Simulation summary

- ScAuSn (P63mc), (10-10) surface, 15.7 Å film: AM05 vacuum work function 4.35 eV
- tetragonal BiMg2O4 (I41/amd), neutral Bi-site vacancy, 28-site supercell, all Δμ = 0 relative to the elemental phases: HSE (remark: doubtful: it includes the strain energy of another functional's geometry) defect formation enthalpy ΔH_f 7.46 eV
- monoclinic TaInBaO5 (C2/c): HSE calculated largest gap near E_F 4.269 eV, calculated electronic gap between occupied and empty levels 4.269 eV
- orthorhombic Bi2MgBa2 (Cmc21), (110) slab, 14.4 Å thick film: DFT-LDA conduction band minimum below the vacuum level 1.89 eV
- tetragonal PtNi (I41/amd), (001) slab, 5.7 Å thick film: DFT-LDA density of states within about 0.2 eV of the Fermi energy 1.865 states/eV per atom, spin polarization ratio near the Fermi energy -30.38 %, max. atomic spin moment m_s 0.650 μB, spin-orbit-induced magnetic anisotropy energy (positive for an easy axis) -1.125 meV atom⁻¹, magnetocrystalline anisotropy energy per unit film area (positive for an easy axis) -8.097 mJ/m², M_orb for the most magnetic atomic species 0.013 μB
- trigonal ZrHfSSe3 (P-3m1), neutral S antisite on the Se site (site 3 of 3), 48-site supercell, all Δμ = 0 relative to the elemental phases: HSE06+D3(BJ) (remark: doubtful: it includes the strain energy of another functional's geometry) defect formation enthalpy ΔH_f -0.39 eV
- tetragonal Al3RhRu2 (P4/mmm), (110) slab, 8.4 Å thick film: r2SCAN+D3(BJ) density of states within about 0.2 eV of the Fermi energy 0.669 states/eV per atom
- cubic CoIrTiSi (F-43m): HSE (remark: not the ground state) calculated largest gap near E_F 1.009 eV, calculated electronic gap between occupied and empty levels 1.009 eV, max. atomic spin moment m_s 1.805 μB
- L12 Co3V, Sb replacing Co, site fraction 1/24: r²SCAN density of states within about 0.4 eV of the Fermi energy 0.795 states/eV per atom
- orthorhombic Sn3Pb5S8 (Pmm2): DFT-LDA calculated electronic gap between occupied and empty levels 0.058 eV
- Ba2In7Al (C222), Hg substituting for In (site 1 of 5), 1 in 21: r²SCAN density of states within about 0.4 eV of the Fermi energy 0.278 states/eV per atom
- rhombohedral ordered LaTe0.75S0.25 (R-3m): GGA-PBEsol mean atomic volume 30.4 Å^3/atom
- tetragonal ZnCaBa (P4/nmm), (110) slab, 8.1 Å thick film: HSE12s (remark: doubtful: it includes the strain energy of another functional's geometry) E_surf 0.42 J m-2
- monoclinic Zn6Cd3Se3AsTe5 (Cm), middle dopant pair: CHGNet 0.3.0 (machine-learned potential) energy of the pair relative to the two isolated defects 0.020 eV
- tetragonal In2Pt9Mo (P4/mmm): r²SCAN density of states within about 0.4 eV of the Fermi energy 0.590 states/eV per atom
- YSc2GaN4 (Pm), Mg substituting for Sc (site 2 of 2), 1 in 8: r2SCAN+rVV10 (remark: doubtful: the moment doesn't fit the electron count, so bands are partly filled on this k-mesh) net magnetic moment of the simulation cell (spin only) 0.545 μB, max. atomic spin moment m_s 0.099 μB
- monoclinic AlAg (C2/m), (100) slab, 8.2 Å thick film: HSE (remark: doubtful: it includes the strain energy of another functional's geometry) E_surf 1.06 J m-2
- triclinic Pt4S3Se3Te2 (P1), As replacing Te (site 1 of 2), site fraction 1/4: rVV10 ΔE_sub 0.23 eV
- tetragonal CoRh5La8 (I-4): optB88-vdW density of states within about 0.4 eV of the Fermi energy 0.581 states/eV per atom
- Ag5Al3 (R3m): r²SCAN density of states within about 0.2 eV of the Fermi energy 0.264 states/eV per atom
- cubic ZnRhHfSc (F-43m), neutral Zn-site vacancy, 32-site supercell, all Δμ = 0 relative to the elemental phases: r²SCAN defect formation enthalpy ΔH_f 0.98 eV
- Ca3PdAg2 (P4/mmm), Au substituting for Pd, 1 in 4: HSE density of states within about 0.4 eV of the Fermi energy 0.477 states/eV per atom
- orthorhombic AlGa2N3 (C2221), (110) slab, 4.2 Å thick film: r2SCAN+D3(BJ)-ATM+SOC (remark: doubtful) vacuum work function 5.68 eV
- tetragonal FeTaZr2 (P4mm): GGA-PBEsol (remark: without LO-TO splitting) highest optical phonon frequency at Γ 210 cm⁻¹
- trigonal SnInSb (P3m1), (11-20) slab, 6.4 Å thick film: HISS+SOC (remark: doubtful: it includes the strain energy of another functional's geometry) E_surf 0.33 J m-2
- orthorhombic AlBP2 (Pmn21), (100) slab, 15.5 Å thick film: SCAN+rVV10 conduction band minimum below the vacuum level 3.87 eV
- Rb4PbBr6 (R-3c), Se substituting for Br, 4.17% Se: HSE unit-cell edge length a 13.52 Å, cell parameter along the c axis 16.70 Å, mean separation between the doped site and its nearest neighbour (NN) 2.720 Å, volumetric strain based on volume per atom -0.168 %
- Cd3HgS3Se (Amm2), neutral Hg-on-Se antisite, 32-atom cell: GGA-PBEsol average displacement of first-nearest-neighbor atoms away from the defect site 0.194 Å, maximum atomic displacement in the host lattice 0.300 Å
- rhombohedral Ni3Pt (R-3m), (10-10) slab, 4.5 Å thick film: DFT-LDA (remark: doubtful: it includes the strain energy of another functional's geometry) E_surf 2.75 J m-2
- NiGaO3, (001) film, about 9 Å thick ({0001} on the underlying hexagonal axes), with Sc for the outermost Ga: r²SCAN conduction band minimum below the vacuum level 5.70 eV
- hexagonal Ga3RhCa3Ge2 (P-62m), neutral Ge-site vacancy, 27 atoms/cell: r²SCAN average displacement of first-nearest-neighbor atoms away from the defect site 0.001 Å, maximum atomic displacement in the host lattice 0.125 Å
- monoclinic Zr3S2Se4 (C2/m), sheet, 3 layers thick: vdW-DF reciprocal of the direction-averaged inverse hole effective mass 0.194 mₑ